formula & space group & system & functional & result \\
\hline
Sc2ZrN3 & No. 71 & -1.5% uniaxial deformation along [010], cell otherwise fixed & r²SCAN & min. optical phonon freq. at Γ (imag. as negative) 215.9 1/cm \\
SrCaAuSb & No. 216 & - & PET-OMAD-S (machine-learned potential) & G_VRH 22.39 GPa; aggregate Young's modulus Y (VRH) 57.61 GPa; elastic tensor component C11 89.78 GPa; elastic tensor component C12 22.56 GPa; elastic tensor component C44 16.96 GPa; VRH Poisson's ratio 0.286 \\
CoAl7 & No. 10 & same cell size and shape as AgAl7 & r²SCAN & mean NN distance 2.702 angstrom; average distance from the Co site to its 12 nearest neighbors 2.750 angstrom \\
Sr2ZnAl3 & No. 8 & - & PET-OMat-S (machine-learned potential) & E_f -0.27 eV atom⁻¹ \\